the reaction MoH2Cp2* → MoHCp2* + H* on Si-terminated hexagonal MoSi2(10-11) was studied in r2SCAN+rVV10//rev-vdW-DF2 (remark: this method puts whole depositions too far uphill; the surface itself rearranges), where its energy change of the surface reaction, each species adsorbed on its own equals -1.46 eV.
Within DFT-HSE06, the Ni_Zr defect in tetragonal zirconia is found to have a nearest-neighbour Ni–O distance, charge state -1 of 1.91 Å, a nickel displacement from the lattice site in the -1 charge state of 0.00 Å, a nearest-neighbour Ni–O distance, charge state -2 of 2.02 Å, a nickel displacement from the lattice site in the -2 charge state of 0.27 Å, a nearest-neighbour Ni–O distance, charge state -3 of 1.95 Å and a nickel displacement from the lattice site in the -3 charge state of 1.10 Å.
Within r2SCAN+rVV10//rev-vdW-DF2, the reaction TiCpCl3* → TiCpCl2* + Cl* on Al-terminated γ-TiAl(110) (remark: this method puts whole depositions too far uphill; the energy of spin polarization is rev-vdW-DF2's; the slab's lower magnetic state isn't used) is found to have an energy change of the surface reaction, each species adsorbed on its own of -0.91 eV.
Within PW6B95-D3(BJ)//ωB97X-D3(BJ), the product complex of the gas-phase reaction CoCp2 + Si(OH)4 → Co(OSi(OH)3)Cp + CpH (doublet; second reactant: a molecular model of a silanol, in a model with no Si-H; surface modeled: silica) (remark: not checked against measurements) is found to have a relative enthalpy at 298 K (vs. separated reactants) of 35.4 kJ/mol.
Within harmonic transition-state theory on RPBE//rev-vdW-DF2, scission of HCHO* into HCO* and H* on the (100) face of the δ phase of Ni2Si terminated by Ni (axes b < a < c) is found to have a log10 of the forward rate coefficient in s⁻¹ at 200 °C of 11.1, a log10 of the forward rate coefficient in s⁻¹ at 300 °C of 11.4, a log10 of the forward rate coefficient in s⁻¹ at 400 °C of 11.6, a log10 of the reverse rate coefficient in s⁻¹ per surface site at 300 °C, for unit coverages of the reacting species of 9.3 and a log10 γ at 300 °C, γ = reaction probability per gas-surface collision of -2.2.
Within harmonic transition-state theory on r2SCAN+rVV10//rev-vdW-DF2, Zn(C2H5)(a) + RhCl(CO)2(a) → Zn(C2H5)Cl(a) + Rh(CO)2(a) on a Rh(111) surface (remark: the same calculation in rev-vdW-DF2 missed its lab check on barriers; no saddle was found on the path; the slab's lower magnetic state isn't used; a reactant or product has no intact minimum) is found to have a log10 k_fwd (s⁻¹ per site, unit coverages) at 200 °C of 11.7, a log10 k_fwd (s⁻¹ per site, unit coverages) at 300 °C of 12.0 and a log10 k_fwd (s⁻¹ per site, unit coverages) at 400 °C of 12.2.
HCl adsorbed on GaN(0001), with H on three in four of the top Ga atoms (coverage 0.95 per nm², intact) was studied in RPBE-D3//r2SCAN+rVV10 (remark: not checked against measurements; the slab has an unscreened polarization field; at best metastable, as a reacted form is lower in r2SCAN+rVV10), where its Ead (negative values indicate attraction to the surface) equals -0.15 eV.
An O atom (bonded to 1 In and 3 Zn; 3.02 Å from the defect) at interstitial H (charge +1; as a hydroxyl; nearest metals Zn at 2.5 Å, Zn at 2.5 Å, Zn at 2.6 Å, Zn at 2.7 Å and Zn at 2.8 Å) in amorphous ternary oxide containing indium and zinc in a mole ratio of 1 to 5 was studied in HSE06 on r2SCAN geometries (remark: such values missed their lab check; a learned potential made the glass; includes a lasting rearrangement of the glass; the sign means little, as η is near 1), where its ¹⁷O quadrupolar coupling constant C_Q equals 2.38 MHz.
Within RPBE//rev-vdW-DF2, NbH adsorbed on Si-terminated NbSi2(10-12) (remark: the same calculation in rev-vdW-DF2 missed its lab check; the surface itself rearranges) is found to have a formation energy relative to Nb(s) and H2(g) of 0.02 eV.
Within optB88-vdW//r2SCAN+rVV10, HfCl4 adsorbed on a full inhibitor layer of 3-hexyne (bound by hexyne + H* → C6H11*; 2.5 per nm²), less one molecule per cell, on amorphous HfO2 with 6.7 OH per nm² (1.19 nm² cell) (remark: not checked against measurements; one patch of a glass that a learned potential made) is found to have a molecular ΔE_ads (negative for binding) of -1.72 eV.
Within HSE06 on r2SCAN geometries, a Ga atom (bonded to 5 O; 3.92 Å from the defect) at interstitial H (charge +1; as a hydroxyl; nearest metals In at 2.5 Å, In at 2.6 Å, Ga at 2.6 Å, In at 2.6 Å and In at 2.7 Å) in amorphous ternary oxide containing indium and gallium in a mole ratio of 2 to 1 (remark: such values missed their lab check; a learned potential made the glass) is found to have a ⁷¹Ga quadrupole coupling constant (C_Q) of 10.4 MHz.
Within r2SCAN+rVV10//rev-vdW-DF2, the reaction WOF4* + B* → WOF3* + BF* on W(110) (remark: this method puts whole depositions too far uphill) is found to have an energy change of the surface reaction, each species adsorbed on its own of -1.08 eV.
Within DFT-HSE06, F_i in a-In-Ga-Zn-O (In:Ga:Zn = 2:1:2) (site where it relaxes to a fluoride ion in the -1 charge state, d(F–Zn) = 2.07 Å, d(F–In) = 2.12, 2.48 Å, EF = EC, μ_F = ½E(F2)) (remark: a learned potential made the glass; not checked against measurements; one site in one model) is found to have a formation energy at charge -1 of -2.97 eV.
An O atom (bonded to 1 In and 2 Ga at 1.82 to 2.07 Å) in amorphous InGaZnO4 of low density (5.24 g/cm³) (defect-free, quenched sample 5) was studied in HSE06 on r2SCAN geometries (remark: such values missed their lab check; a learned potential made the glass), where its ¹⁷O quadrupolar coupling constant C_Q equals 6.03 MHz.
Within B2GP-PLYP-D3(BJ)//ωB97X-D3(BJ), the gas-phase DEA reaction SnCl3(NCO) + e⁻ → SnCl2(NCO) + Cl⁻ (remark: not checked against measurements) is found to have a 0 K thermochemical limit for the reaction of 0.02 eV.
O_i in a-In-Ga-Zn-O (In:Ga:Zn = 4:1:1) (site geometry at q = 0: peroxide, O(1)–In 2.16, 2.18 Å, O(2)–Zn 2.07 Å, O(2)–In 2.32, 2.40 Å) was studied in DFT-r2SCAN (remark: a learned potential made the glass; not checked against measurements, and a related check on crystals missed; the RPA puts such levels lower in energy; one site in one model), where its transition level (0/2-) below Ec equals 0.79 eV.